Crystal; Case; Theory; Remark; Result
C diffusion along the Σ11 (113)[1-10] symmetric tilt grain boundary in fcc Ir; -; RPBE; the same calculation in r2SCAN missed its lab check; "migration barrier of the interstitial C (along [1-10]) 0.95 eV; migration barrier of the interstitial C (along [33-2]) 1.07 eV"
C diffusion along the Rh(111)/Ta-terminated WC-type TaN(0001) coincidence interface; near-coincidence 16:13 cell, rotated through 13.9°, TaN layer under 1.5% and 1.5% in-plane strain; RPBE; "the same calculation in r2SCAN missed its lab check; an idealized interface"; "migration barrier of the interstitial C (along [-101]) 1.93 eV; migration barrier of the interstitial C (along [1-21]) 1.93 eV"
C diffusion along the coincidence interface of Ir(111) with two sheets of graphene; surface cell ratio 13:16, relative rotation 13.9°, residual graphene strain -0.5% / -0.5%; RPBE+D4; "the same calculation in r2SCAN missed its lab check; an idealized interface"; "migration barrier of the interstitial C (along [-101]) 0.96 eV; migration barrier of the interstitial C (along [1-21]) 0.96 eV"
C diffusion along the Cu(111)/N-terminated WC-type TaN(0001) coincidence interface; near-coincidence 4:3 cell, rotated through 30°, TaN layer under -0.6% and -0.6% in-plane strain; RPBE; "the same calculation in r2SCAN missed its lab check; an idealized interface"; "migration barrier of the interstitial C (along [-101]) 0.93 eV; migration barrier of the interstitial C (along [1-21]) 0.93 eV"